First-principles data

Task: estimate the DFT-HSE06 result for a neutral Ag vacancy ($\mathrm{V_{Ag}}$) in Pd$_5$Ag$_2$Bi (C2/m) (pure-element reservoirs, 32-atom supercell) (remark: doubtful: it includes the strain energy of another functional's geometry).
Answer: formation energy E$_f$ 1.42 eV

Task: estimate the DFT-HSE06 result for TaMoSi (10-10) (P-62m) (11.9 Å thick) (remark: doubtful: it includes the strain energy of another functional's geometry).
Answer: surface energy σ 3.05 J/m²

Q: What does DFT-r2SCAN give for a Li-on-Mg substitution ($\mathrm{Li_{Mg}}$) in BaMgAl$_3$ (I-4m2) (sublattice concentration 1/9)?
A: The unit-cell edge length a is 4.619 Å, the lattice constant c is 11.80 Å, the average distance from the dopant site to its 4 nearest neighbors is 2.767 Å and the ΔV/V (per-atom volumes) is -0.217 %.

Q: What does vdW-DF-C09 give for trimanganese silicide (R-3m)?
A: The density of electronic states g(E) within roughly 0.4 eV on either side of the Fermi level is 1.260 states/eV per atom, the spin polarization P close to the Fermi level is 42.09 % and the largest local spin magnetic moment μ$_{spin}$ is 1.714 μB.
Measurements on Mn3Si (Heusler type, Fm-3m) find an ordered moment of 0.2 μB (for Mn, Mn II site, approximate).

Task: estimate the DFT-PBEsol result for a neutral Zn-on-S antisite (next to 3 Al and 1 Zn) in ZnAl5S8 (I-4m2) (28-atom cell).
Answer: density of electronic states g(E) within roughly 0.4 eV on either side of the Fermi level 0.198 states/eV per atom

Q: What does DFT-HSE06 give for ScCuSeS (Cm)?
A: The V/N is 19.7 Å³/atom.

Task: estimate the rev-vdW-DF2 result for a N-on-Se substitution ($\mathrm{N_{Se}}$) in Nb$_5$Se$_4$ (I4/m) (sublattice concentration 1/12).
Answer: density of electronic states g(E) within roughly 0.4 eV on either side of the Fermi level 0.538 states/eV per atom

Task: estimate the DFT-PBEsol result for Zr$_2$InS$_4$ (P2/m).
Answer: density of electronic states g(E) within roughly 0.4 eV on either side of the Fermi level 0.321 states/eV per atom

Task: estimate the HSEsol result for a neutral Ca vacancy ($\mathrm{V_{Ca}}$) (next to 12 Al and 4 Ca) in ordered Ba$_{0.25}$Ca$_{0.75}$Al$_2$ (P3m1) (cell size N$_{atoms}$ = 36).
Answer: density of electronic states g(E) within roughly 0.4 eV on either side of the Fermi level 0.418 states/eV per atom

Task: estimate the r2SCAN+SOC result for a Pb-on-In substitution ($\mathrm{Pb_{In}}$) in Ni$_2$Au$_2$In (C2/c) (sublattice concentration 1/6).
Answer: density of electronic states g(E) within roughly 0.4 eV on either side of the Fermi level 0.633 states/eV per atom

Q: What does DFT (LDA) give for the (10-11) surface of TiAu3Zn3 (R-3) (11.0 Å film)?
A: The density of electronic states g(E) within roughly 0.2 eV on either side of the Fermi level is 0.517 states/eV per atom and the largest local spin magnetic moment μ$_{spin}$ is 0.001 μB.

Task: estimate the MACE-MPA-0 (machine-learned potential) result for Ta$_3$Nb$_2$Te$_4$ (Cm).
Answer: V/N 21.6 Å³/atom